Calculated properties

m-ZrO2 (110) slab in vacuum (P21/c, 8 cation layers), with 3 × (O replaced by 2 F) on each face per 39 Å² cell | PBEsol on r2SCAN+rVV10 geometries (remark: not checked against measurements) | γ_surf (mean of both faces, relative to the crystal and free HF and H2O at 0 K): -0.72 J/m^2 | relative energy ΔE with the bulk m-phase (P21/c) and isolated HF and H2O at 0 K as reference states: -216.0 meV per cation | oxygen-to-fluorine substitution energy of the bare film per O replaced by 2 F (reactant HF, byproduct H2O, negative if favorable): -1.677 eV | magnitude of the vacuum-level offset between the two faces: 0.00 eV
substitutional N on the O site in amorphous In-Ga-O (In:Ga = 1:2), at an O site originally bonded to Ga at 1.90 Å, Ga at 1.90 Å, Ga at 1.97 Å, In at 2.54 Å | r2SCAN meta-GGA (remark: a learned potential made the glass; not checked against measurements, and a related check on crystals missed; a single hole may be bound too weakly; one site in one model) | E_CBM - E(1+/0): 1.06 eV | E_CBM - E(0/1-): 1.54 eV | E(1+/0) - E_VBM: 0.92 eV | E(0/1-) - E_VBM: 0.44 eV
a-In–Ga–Zn–O with cation ratio In:Ga:Zn = 1:3:6, interstitial H (charge 0; as H on metal; nearest metals Zn at 1.7 Å, In at 2.3 Å, Zn at 2.5 Å, Ga at 2.6 Å and Ga at 3.2 Å) | r2SCAN meta-GGA (remark: not checked against measurements; a learned potential made the glass; the structure isn't a minimum in HSE06; this form is never the stable one in HSE06) | standard deviation σ of the entire In, Ga and H hyperfine pattern in ESR: 23.4 mT | RMS field spread σB of the whole In, Ga and H EPR hyperfine pattern about its center of gravity (largest single-nucleus contribution excluded): 14.5 mT | spin-density participation ratio normalised to a cell of about 150 atoms: 0.038
Si substituting for Al at the Σ3 (112)[1-10] symmetric tilt grain boundary in CsCl-type RuAl, one solute atom per 0.87 nm² | DFT (PBEsol) (remark: not checked against measurements) | free-surface minus interface segregation energy per solute atom (Rice-Wang, negative = embrittling), with the most stable site on either fracture surface: -0.09 eV